Compound; Symmetry; Functional; Elastic shear modulus [GPa]; Modulus of elasticity [GPa]; observed
Li2PtO2; Immm; r2SCAN meta-GGA; 48; 124; -
Ba-Os-Ga compound BaOsGa3; Pm-3m; GGA-PBEsol; 49; 124; -
calcium lanthanum rhodium germanide CaLa2Rh4Ge3; P-4m2; r2SCAN meta-GGA; 34; 92; -
Te; P3121; r2SCAN meta-GGA; 11; 27; shear modulus 16.7 GPa (A8), Young's modulus 43 GPa (trigonal)